{"compound": "monoclinic HfO2", "system": "silver interstitial defect (Ag_i), charge +2, spin 1/2, about Ci symmetry, nucleus: Hf with 7 O at 2.02 to 2.31 Å, 3.31 Å from the atom with the most spin, mean of 2 alike", "method": "HSE06 hybrid DFT", "remark": "hardly checked against measurements for such a metal; the isotropic part lacks core polarization", "¹⁷⁷Hf HFC principal value Aii (lowest in magnitude) [MHz]": -3.66, "hafnium-177 hyperfine interaction tensor eigenvalue with the middle absolute value [MHz]": -3.83, "¹⁷⁷Hf principal hyperfine coupling constant (largest in magnitude) [MHz]": -4.14}